monoclinic SnHf$_{3}$O$_{8}$ [C2/m, monoclinic] | hybrid DFT (HSE06) | theoretical band gap 4.28 eV
orthorhombic SrAg$_{2}$ [Imma, orthorhombic] | DFT (PBE) | density of states within about 0.2 eV of the Fermi level 0.351 states/eV per atom
orthorhombic CoNiSi$_{2}$ [Pmn2$_{1}$, orthorhombic], Si-site Sb (site 2 of 2), under -1.5% of biaxial strain in the (100) plane (on the ordered crystal's own axes), 12.5% Sb | DFT (PBEsol) | density of states within about 0.4 eV of the Fermi level 0.324 states/eV per atom
monoclinic hafnium zirconate [P2$_{1}$/m, monoclinic], (010) slab, 7.2 Å film | HSE06@PBE | theoretical band gap 5.44 eV